Calculated properties

Task: estimate the transition-state theory on RPBE//r2SCAN+rVV10 result for the etch step (*Ge)(*Si)Ge(OH)2 + H2O(g) + H2O(g) → (*Si)Ge(OH)3 + *GeH + H2O(g) (H2O breaking the Ge-Ge back bond, with a second H2O as the proton's relay; once the site has reacted with 1 H2O) on H/Si$_{0.5}$Ge$_{0.5}$(100)-(2×1) at a coverage of one H on each dimer atom (at the Ge that loses its 2.44 Å bond, starting from O at 1.79 and 1.80 Å, Si at 2.40 Å and Ge at 2.44 Å, 1.22 nm² surface cell) (remark: r2SCAN+rVV10 missed its lab check on barriers; one random arrangement of the alloy).
Answer: log10 k (k in s⁻¹, reaction from the adsorbed state, 25 °C) -27.2 and log10 k (k in s⁻¹, reaction from the adsorbed state, 250 °C) -10.6

Task: estimate the transition-state theory on r2SCAN+rVV10 result for the etch step (*O)2Si(OH)2 + HF(g) + HF(g) → (*O)2SiF(OH) + HF(g) + H2O(g) (HF replacing OH, with a second HF as the proton's relay) on α-quartz SiO$_{2}$(0001) with a geminal silanol density of 9.7 × 10^14 OH/cm² (surface area of 1.44 nm² per cell) (remark: this method missed its lab check on barriers; the products lie above the transition state).
Answer: log10 of the surface reaction rate constant in s⁻¹ at 25 °C, from the adsorbed state -0.8, log10 of the surface reaction rate constant in s⁻¹ at 250 °C, from the adsorbed state 4.6 and log10 of the surface reaction rate constant in s⁻¹ at 600 °C, from the adsorbed state 7.4

Q: What does transition-state theory on RPBE//r2SCAN+rVV10 give for the etch step (*Ge)3Ge(OH) + H2O(g) + H2O(g) → (*Ge)2Ge(OH)2 + *GeH + H2O(g) (H2O breaking the Ge-Ge back bond, with a second H2O as the proton's relay) on H-terminated Ge(111) (one H per surface Ge atom) (simulation cell of 1.25 nm²) (remark: r2SCAN+rVV10 missed its lab check on barriers)?
A: The log10 k (k in s⁻¹, reaction from the adsorbed state, 25 °C) is -38.1.

Task: estimate the transition-state theory on HSE06-D3(BJ)//r2SCAN+rVV10 result for the etch step (*Si)2(*SiH)SiH + H2O(g) + H2O(g) → (*Si)2SiH(OH) + *SiH2 + H2O(g) (H2O breaking the Si-Si dimer bond, with a second H2O as the proton's relay) on Si(100)-(2×1) surface with every surface dimer terminated by one H per atom (surface area of 1.18 nm² per cell) (remark: r2SCAN+rVV10 missed its lab check on barriers).
Answer: log10 of the surface reaction rate constant in s⁻¹ at 25 °C, from the adsorbed state -8.9, log10 of the surface reaction rate constant in s⁻¹ at 250 °C, from the adsorbed state -0.6 and log10 of the surface reaction rate constant in s⁻¹ at 600 °C, from the adsorbed state 3.7

Q: What does transition-state theory on HSE06-D3(BJ)//r2SCAN+rVV10 with a CCSD(T) cluster correction give for the etch step (*N)2(*NH)Si(OCH3) + HF(g) → (*N)2SiF(OCH3)···*NH2 (HF adding across the Si-N back bond (to *NH)) on β-Si3N4(0001) with 6.0 NH2 and 6.0 NH per nm² (1.50 nm² cell) (remark: r2SCAN+rVV10 missed its lab check on barriers)?
A: The log10 k (k in s⁻¹, reaction from the adsorbed state, 25 °C) is -16.5, the log10 k (k in s⁻¹, reaction from the adsorbed state, 250 °C) is -4.0 and the log10 k (k in s⁻¹, reaction from the adsorbed state, 600 °C) is 2.5.